{"compound": "gallium zinc oxide (amorphous, 5 Ga per 1 Zn)", "system": "Ga atom (neighbours O at 1.83, 1.83, 1.86 and 1.88 Å; nearest metal Ga at 3.14 Å; 4.22 Å from the defect) at an O vacancy (charge +1; the missing O was bonded to 3 Ga; nearest metals Ga at 1.9 Å, Ga at 2.1 Å, Ga at 2.9 Å, Ga at 3.0 Å and Zn at 3.5 Å)", "method": "LAK on r²SCAN geometries", "remark": "not checked against measurements; a learned potential made the glass; the isotropic part lacks core polarization; this form is never the stable one in HSE06", "a_iso for ⁶⁹Ga [MHz]": 47.0, "⁶⁹Ga hyperfine tensor eigenvalue closest to zero [MHz]": 44.8, "gallium-69 principal hyperfine parameter A of intermediate magnitude [MHz]": 45.0, "principal value of A(⁶⁹Ga) with the largest magnitude [MHz]": 51.2}
{"compound": "amorphous InGaZnO_x (In/Ga/Zn molar ratio 1/3/6)", "system": "Ga atom (neighbours O at 1.83, 1.87, 1.88 and 1.93 Å; nearest metal Ga at 2.93 Å; 4.08 Å from the defect) at an O vacancy holding one H (charge 0; as H on metal; the missing O was bonded to 1 Ga and 3 Zn; nearest metals Zn at 1.8 Å, Zn at 2.0 Å, Ga at 2.2 Å, Zn at 2.5 Å and Zn at 3.2 Å)", "method": "r²SCAN", "remark": "not checked against measurements; a learned potential made the glass; this method's Ga and In couplings were 30 to 70% too small in two measured radicals; the isotropic part lacks core polarization; this form is never the stable one in HSE06", "a_iso for ⁶⁹Ga [MHz]": 173, "⁶⁹Ga hyperfine tensor eigenvalue closest to zero [MHz]": 164, "gallium-69 principal hyperfine parameter A of intermediate magnitude [MHz]": 164, "principal value of A(⁶⁹Ga) with the largest magnitude [MHz]": 191}
{"compound": "amorphous Ga-Zn oxide (Ga:Zn = 1:1)", "system": "Ga atom (neighbours O at 1.86, 1.88 and 1.92 Å; nearest metal Zn at 2.77 Å; 1.89 Å from the defect) with the most spin in its sphere at an O vacancy holding one H (charge 0; as H on metal; the missing O was bonded to 1 Ga and 2 Zn; nearest metals Zn at 1.6 Å, Ga at 1.9 Å, Zn at 1.9 Å, Ga at 3.3 Å and Ga at 3.4 Å)", "method": "LAK on r²SCAN geometries", "remark": "not checked against measurements; a learned potential made the glass; the isotropic part lacks core polarization; this form is never the stable one in HSE06", "a_iso for ⁶⁹Ga [MHz]": 3331, "⁶⁹Ga hyperfine tensor eigenvalue closest to zero [MHz]": 3254, "gallium-69 principal hyperfine parameter A of intermediate magnitude [MHz]": 3255, "principal value of A(⁶⁹Ga) with the largest magnitude [MHz]": 3484}
{"compound": "amorphous InGaZnO_x (In/Ga/Zn molar ratio 1/1/2)", "system": "Ga atom (neighbours O at 1.82, 1.83 and 1.84 Å; nearest metal Zn at 2.82 Å; 1.81 Å from the defect) with the most spin in its sphere at an O vacancy with one H 3.4 Å away (charge 0; as H on metal; the missing O was bonded to 1 Ga and 3 Zn; the metals nearest to the vacant site are Zn at 1.8 Å, Ga at 1.8 Å, Zn at 2.9 Å, Zn at 3.4 Å and Zn at 3.4 Å)", "method": "r²SCAN", "remark": "not checked against measurements; a learned potential made the glass; this method's Ga and In couplings were 30 to 70% too small in two measured radicals; the isotropic part lacks core polarization; this form is never the stable one in HSE06", "a_iso for ⁶⁹Ga [MHz]": 914, "⁶⁹Ga hyperfine tensor eigenvalue closest to zero [MHz]": 855, "gallium-69 principal hyperfine parameter A of intermediate magnitude [MHz]": 859, "principal value of A(⁶⁹Ga) with the largest magnitude [MHz]": 1028}